Computed values

Crystal & Symmetry & System & Theory & Remark & Magnetic moment [μ_B/atom] \\
\hline
Cu3Au-type Ni₃In & - & +2.4% uniaxial strain along [001], other dimensions held & HSE & - & 0.35 \\
NiCo₅ & P2/m & on the lattice of NiCu5 & r²SCAN & - & 1.67 \\
FePt₂Ni & P4/mmm & -0.75% uniaxial strain along [001] & rev-vdW-DF2 & - & 1.16 \\
ScIrCoO₆ & P312 & on the lattice of LaIrCoO6 & LDA & - & 0.21 \\
Co2CuAl & Fm-3m & - & r²SCAN & - & 0.56 \\
VFeCoGa & F4̄3m & +1.6% biaxial strain in the (001) plane, other dimensions held & LDA & - & 0.22 \\
SrVP2O8 & C2/m & - & r²SCAN & - & 0.08 \\
LaNdRh₄Pt₆ & Immm & - & PBEsol+SOC & - & 0.24 \\
ZnNi₂Cu₃ & P6/mmm & on the lattice of MgNi2Cu3 & r²SCAN & - & 0.00 \\
VSnPtSe₆ & Cm & - & HSE06+D3(BJ) & - & 0.21 \\
TiCo2Pt & P4/mmm & -1.5% biaxial strain in the (001) plane & mBEEF & doubtful & 0.48 \\
K₂InCoO₄ & Cm & - & r²SCAN & - & 0.00 \\
L12 CrNi3 & Pm-3m & - & rVV10 & - & 0.54 \\
CrAlSe₃ & Cmc2₁ & - & PBEsol0 & - & 0.60 \\
CoNiTe₂O₂ & P4mm & +2.4% biaxial strain in the (001) plane & TASK & - & 0.61 \\
TiVMo₂O₆ & R3 & - & HSE & doubtful & 0.30 \\